First-principles data

a Cd2SeTe(100) slab [P4/nmm, no. 129] (slab thickness = 4.2 Å) was studied in r²SCAN+D4, where its theoretical band gap equals 1.0 eV. the Cu-Rh-Al compound Cu2Rh2Al7 [C2/m, no. 12] was studied in MS-PBEl (remark: doubtful: it includes the strain energy of another functional's geometry), where its E_form equals -0.5 eV per atom. mercury phosphide (HgP2) [Cm, no. 8] was studied in r²SCAN (remark: doubtful), where its me* equals 0.26 m_e. A neutral Y vacancy defect (Vac_{Y}) (site 2 of 2) in Y4SnC2Bi [P-6m2, no. 187] (32-atom supercell) was studied in HSE (remark: doubtful), where its N(E) within ~0.4 eV of EF equals 0.315 states/eV per atom. Within HSE, ScAsSe [I4/mmm] is found to have a theoretical occupied-unoccupied gap of 0.000 eV. Within r²SCAN, cobalt tungsten silicide (Co2WSi2) [Fmmm, no. 69] is found to have a bulk modulus B0 of 246 GPa. Within GGA-PBEsol, In5P2Sb3 [Immm] is found to have an E_form of 0.0 eV per atom. Within PET-MAD-S 1.6 (machine-learned potential), Zr3Ag5 [P4/mmm] (remark: doubtful: it relaxed to a cell whose proportions differ from the given one's by over 8%) is found to have an atomic volume of 20 Å3/atom. Within optB88-vdW, the Ca-Y-Au compound CaY2Au3 [P4/mmm, no. 123] is found to have a theoretical band gap of 0.0 eV. Hf2TiTe6 [P-3m1] was studied in optPBE-vdW, where its N(E) within ~0.4 eV of EF equals 0.383 states/eV per atom. Within r²SCAN, the (110) surface of Hf-Zr-Zn compound HfZr4Zn [P4/mmm, no. 123] (slab thickness = 6.6 Å) is found to have a N(E) within ~0.2 eV of EF of 1.353 states/eV per atom. In substituting for Mg in MgAg2TeSe4 [Imma] (1 in 4) was studied in SevenNet-l3i5 (machine-learned potential), where its substitutional energy equals 1.1 eV.